Computed values

At the PBEsol level, Sn3Ge5Si4 [Pm] shows a bulk modulus of 65 GPa.

At the HSE06 level, the neutral Co_Li defect in trigonal Na2LiCoH6 [P-3m1] (60-atom cell, from the pure elements) shows an E_form of 0.79 eV.

According to PBEsol, monoclinic ScBi2SeS3Cl [Cm] has an average electron effective mass of 0.25 mₑ.

According to LDA, the N_C defect in cubic V3Al2C [P4_132] (1 in 4) (remark: doubtful: it includes the strain energy of another functional's geometry) has a substitutional energy of -2.61 eV.

At the HISS+SOC level, the (0 1 0) surface plane of orthorhombic In4AlP2Sb3 [Imm2] (4.4 Å film) shows a theoretical energy band gap of 1.27 eV.

At the r2SCAN+rVV10 level, the Cu_Al defect (site 2 of 2) in monoclinic Al4Zr2C5 [C2/m] (1 in 12) shows a DOS within ~0.4 eV of EF of 0.251 states/eV per atom.

According to r2SCAN, a (110)-cut slab of RhCo (about 9 Å thick ({100} on the underlying cubic axes)) has a DOS within ~0.2 eV of EF of 0.881 states/eV per atom, a spin polarisation of the electronic states near the Fermi level of -57.12 % and a largest atomic spin magnetic moment of 2.221 μ_B.

According to r2SCAN, MnRh6CdIn4 [Cmmm] has a DOS within ~0.4 eV of EF of 0.294 states/eV per atom, a spin polarisation of the electronic states near the Fermi level of 7.73 %, a largest atomic spin magnetic moment of 4.130 μ_B and a mixing enthalpy with respect to Cmmm MnRh6In5 and Cmmm MnRh6Cd5 of -26.05 meV/atom.

According to r2SCAN, Nb-site vanadium (site 2 of 2) in hexagonal Ta2Nb3CN4 [P-6m2] (1 in 12) has a substitutional energy of 0.45 eV.

At the PBEsol level, the (10-10) surface plane of hexagonal Y2Pt3Cu [P6_3/mmc] (14.1 Å film) shows a WF of 3.53 eV.

According to r2SCAN, Au4ZnGe [Fddd] has a DOS within ~0.4 eV of EF of 0.346 states/eV per atom.

At the r2SCAN+rVV10 level, the Pb_Al defect in cubic Ta3Al2C [P4_132] (1 in 8) (remark: doubtful) shows a substitutional energy of 2.40 eV.

At the WC level, a neutral As vacancy in GaAl3P3As [Pm] (32-atom cell) (remark: doubtful) shows a total spin moment per cell of 0.392 μ_B and a largest atomic spin magnetic moment of 0.087 μ_B.

According to HSEsol, the (0 0 1) surface plane of cubic SiN2 [Pa-3] (6.7 Å film) has a theoretical energy band gap of 4.61 eV.

According to r2SCAN+rVV10, Mo-site vanadium (14-fold site) in hexagonal Mo4Co3 [P6/mmm] (25% V) (remark: doubtful) has a DOS within ~0.4 eV of EF of 0.920 states/eV per atom.

According to r2SCAN, the (010) surface of Ru2PtAl3 [Cmmm] (12.6 Å film) has an average nearest-neighbor distance of 2.562 angstrom, a vertical distance between the film's topmost and bottommost nuclei of 10.60 angstrom and a shortest interatomic distance of 2.522 angstrom.